Calculated properties

crystal	system	functional	remark	reaction energy without zero-point or thermal corrections [eV]	reaction Gibbs energy at 200 °C with all gaseous species at partial pressures of 1 bar [eV]	reaction Gibbs energy at 300 °C with all gaseous species at partial pressures of 1 bar [eV]	reaction Gibbs energy at 400 °C with all gaseous species at partial pressures of 1 bar [eV]
reaction 1/2 [ScCl3]2(g) + 5/4 SiH3Cl(g) → ScSi(s) + 1/4 SiHCl3(g) + 7/2 HCl(g)	-	RPBE//rev-vdW-DF2	this method missed its lab check, putting depositions too far uphill	3.88	2.78	2.56	2.34
reaction Co(CH2CHCH2)(CO)3(g) + Si2Cl6(g) + 2 H2(g) → CoSi2(s) + 3/2 C2H2(g) + 3 CO(g) + 6 HCl(g)	-	optB88-vdW//rev-vdW-DF2	this method missed its lab check, putting depositions too far uphill	9.25	4.27	3.34	2.42
the reaction Co(iPr-amd)2(g) + CH3CH(CH3)OH(g) → Co(s) + 2 HiPr-amd(g) + CH3C(CH3)O(g)	HiPr-amd: N,N'-diisopropylacetamidine, iPr-amd: N,N'-diisopropylacetamidinate	optB88-vdW//rev-vdW-DF2	this method missed its lab check, putting depositions too far uphill	-0.94	-2.02	-2.23	-2.45
reaction Ru(hfac)2(CO)2(g) + 5/2 CH3OH(g) + 6 O2(g) → Ru(s) + 6 CO2(g) + 17/2 CO(g) + 12 HF(g)	hfac: hexafluoroacetylacetonate	optB88-vdW//rev-vdW-DF2	this method missed its lab check, putting depositions too far uphill	-20.08	-33.24	-35.77	-38.30
reaction 1/2 [Cu(iPr-amd)]2(g) + 1/2 Al(CH3)3(g) → Cu(s) + 1/2 Al(iPr-amd)(CH3)2(g) + 1/2 HiPr-amd(g) + 1/4 C2H4(g)	HiPr-amd: N,N'-diisopropylacetamidine, iPr-amd: N,N'-diisopropylacetamidinate	rev-vdW-DF2	this method missed its lab check, putting depositions too far uphill	-1.11	-1.31	-1.35	-1.40
reaction of gaseous Mo(C$_6$H$_6$)$_2$ with 2/3 Si$_3$H$_8$(g) to give solid MoSi$_2$, 2 C$_6$H$_6$(g) and 8/3 H$_2$(g)	-	RPBE//rev-vdW-DF2	this method missed its lab check, putting depositions too far uphill	-3.36	-5.05	-5.38	-5.71
reaction ZrBr4(g) + 4 SiH2I2(g) → ZrSi2(s) + 2 SiBr2(g) + 4 H2(g) + 8 I(g)	-	optB88-vdW//rev-vdW-DF2	this method missed its lab check, putting depositions too far uphill	17.25	12.59	11.65	10.71
reaction Ni(acac)2(g) + 3 N2H4(g) → Ni(s) + 6 HCN(g) + 4 CO(g) + 10 H2(g)	acac: acetylacetonate	RPBE//rev-vdW-DF2	this method missed its lab check, putting depositions too far uphill	11.19	-2.45	-4.70	-6.97
the reaction Hf(N(CH3)2)4(g) + SiH3N(CH3)2(g) → HfSi(s) + HN(CH3)2(g) + 4 CH3NCH2(g) + 3 H2(g)	-	RPBE//rev-vdW-DF2	this method missed its lab check, putting depositions too far uphill	4.24	-0.22	-1.02	-1.82
the reaction Mo(C6H6)2(g) + 15 O2(g) → Mo(s) + 12 CO2(g) + 6 H2O(g)	-	r²SCAN+rVV10//rev-vdW-DF2	this method missed its lab check, putting depositions too far uphill	-62.62	-63.38	-63.63	-63.89